Calculated properties

beta-Ga2O3 in C2/m, Ta_Ga, octahedral Ga site, +2 charge state, free-carrier scattering neglected, defect concentration 1×10²⁰ cm⁻³ by r2SCAN + T-matrix and Boltzmann transport (remark: this method missed its lab check on dopants that give free carriers) -> avg. phonon-defect scattering rate (ΔM only, f = 1.5 THz) 1.6 ns⁻¹, avg. phonon-defect scattering rate (ΔM only, f = 2 THz) 8.9 ns⁻¹, avg. phonon-defect scattering rate (ΔM only, f = 3 THz) 79 ns⁻¹, avg. phonon-defect scattering rate (ΔM only, f = 4 THz) 53 ns⁻¹, avg. phonon-defect scattering rate (ΔM only, f = 6 THz) 26 ns⁻¹